First-principles data

binary-encounter-Bethe (BEB) theory on G0W0 levels//ωB97X-D3(BJ) predicts that gaseous SnH2(OH)2 (name: dihydridodihydroxotin) (remark: not checked against measurements) has an electron energy at the peak of the ionization cross section of 79 eV.
PBEsol predicts that the band of the antisymmetric C-H stretch of CH3 bonded to Al (2 modes per cell) at the reacting site after the step AlMe2(OiPr) → AlMe(OiPr)* + Me* on bare Ru(0001) (1.0 nm² cell) (remark: such values missed their lab check in r2SCAN+rVV10; the product may have lower forms) has a harmonic wavenumber (intensity-weighted mean) of 3040 cm-1.